Calculated properties

We ran vdW-DF-cx on OsOI$_{2}$ (Immm) (remark: without LO-TO splitting) and found that its highest phonon wavenumber at q = 0 (without LO–TO splitting) is 815 cm^-1.

We ran DFT-r2SCAN on CdSiF$_{6}$ (R$\bar{3}$) (+2% (10$\bar{1}$0) biaxial strain) (remark: without LO-TO splitting) and found that its highest phonon wavenumber at q = 0 (without LO–TO splitting) is 709 cm^-1.

We ran DFT-PBEsol on NaCaLaF6 (P3) (-3% biaxial strain in the (0001) plane) (remark: without LO-TO splitting) and found that its highest phonon wavenumber at q = 0 (without LO–TO splitting) is 418 cm^-1.

We ran DFT-PBEsol on Si$_{3}$C (C2/m) (-0.75% (001) biaxial strain) (remark: without LO-TO splitting) and found that its highest phonon wavenumber at q = 0 (without LO–TO splitting) is 728 cm^-1.

When ordered Cd$_{0.75}$Hg$_{0.25}$S (R3m) is calculated with SG4 (remark: without LO-TO splitting), the highest phonon wavenumber at q = 0 (without LO–TO splitting) is 294 cm^-1.

We ran DFT-PBEsol on TlMgGaI2Br4 (C2) (on the lattice of TlMgInI2Br4) (remark: without LO-TO splitting) and found that its highest phonon wavenumber at q = 0 (without LO–TO splitting) is 229 cm^-1.

We ran DFT (LDA) on TaPtGa (P63/mmc) (remark: without LO-TO splitting) and found that its highest phonon wavenumber at q = 0 (without LO–TO splitting) is 245 cm^-1.

We ran PET-OMAD-S (machine-learned potential) on Nb$_{4}$Hf (R$\bar{3}$m) (in the unit cell of TiNb$_{4}$) (remark: without LO-TO splitting) and found that its highest phonon wavenumber at q = 0 (without LO–TO splitting) is 182 cm^-1.

When Y2WN4 (Fddd) (on the lattice of La2WN4) is calculated with DFT-r2SCAN (remark: without LO-TO splitting), the highest phonon wavenumber at q = 0 (without LO–TO splitting) is 872 cm^-1.

We ran DFT-PBEsol on In$_{2}$ZnLaCd (I4mm) (remark: without LO-TO splitting) and found that its highest phonon wavenumber at q = 0 (without LO–TO splitting) is 218 cm^-1.

We ran PET-MAD-S 1.6 (machine-learned potential) on F6 K3 Zn1 (P$\bar{1}$) (remark: without LO-TO splitting) and found that its highest phonon wavenumber at q = 0 (without LO–TO splitting) is 485 cm^-1.

When GaSc$_{3}$ (I4/mmm) is calculated with DFT-HSE06 (remark: without LO-TO splitting), the highest phonon wavenumber at q = 0 (without LO–TO splitting) is 292 cm^-1.

We ran EAM (force field) on Mo$_{5}$Al (Cmmm) (remark: without LO-TO splitting) and found that its highest phonon wavenumber at q = 0 (without LO–TO splitting) is 305 cm^-1.

We ran MEAM (force field) on L12 Pt$_{3}$Ti (Pm$\bar{3}$m) (at 4 GPa) (remark: without LO-TO splitting) and found that its highest phonon wavenumber at q = 0 (without LO–TO splitting) is 313 cm^-1.

We ran r2SCAN+rVV10 on Sn$_{2}$Sb$_{2}$Te$_{5}$ (P$\bar{3}$m1) (remark: without LO-TO splitting) and found that its highest phonon wavenumber at q = 0 (without LO–TO splitting) is 162 cm^-1.

We ran PET-MAD-S 1.6+D3(BJ) (machine-learned potential) on hafnium diselenide (Pnma) (remark: without LO-TO splitting) and found that its highest phonon wavenumber at q = 0 (without LO–TO splitting) is 232 cm^-1.

When AlPtTa (Imma) is calculated with DFT-PBEsol (remark: without LO-TO splitting), the highest phonon wavenumber at q = 0 (without LO–TO splitting) is 519 cm^-1.

When Cd4SSeTe2 (R3m) is calculated with DFT-PBEsol (remark: without LO-TO splitting), the highest phonon wavenumber at q = 0 (without LO–TO splitting) is 264 cm^-1.

When NbTi$_{7}$C$_{4}$ (R3m) is calculated with MACE-MPA-0 (machine-learned potential) (remark: without LO-TO splitting), the highest phonon wavenumber at q = 0 (without LO–TO splitting) is 667 cm^-1.

When ZnHgCd$_{2}$Te$_{4}$ (P$\bar{4}$m2) is calculated with DFT-PBEsol (remark: without LO-TO splitting), the highest phonon wavenumber at q = 0 (without LO–TO splitting) is 173 cm^-1.

We ran r2SCAN+D3(BJ) on SnSrK$_{2}$S$_{4}$ (I$\bar{4}$2m) (-3% (001) biaxial strain) (remark: without LO-TO splitting) and found that its highest phonon wavenumber at q = 0 (without LO–TO splitting) is 338 cm^-1.

When AgPtEuGe$_{2}$ (I$\bar{4}$m2) is calculated with DFT-r2SCAN (remark: not the ground state; without LO-TO splitting), the highest phonon wavenumber at q = 0 (without LO–TO splitting) is 229 cm^-1.

When NaCd2InSe2S2 (Fmm2) is calculated with DFT-PBEsol (remark: without LO-TO splitting), the highest phonon wavenumber at q = 0 (without LO–TO splitting) is 301 cm^-1.

We ran SevenNet-0 (machine-learned potential) on RhPt2Cu (Pmmm) (on the lattice of CoPt2Cu) (remark: without LO-TO splitting) and found that its highest phonon wavenumber at q = 0 (without LO–TO splitting) is 203 cm^-1.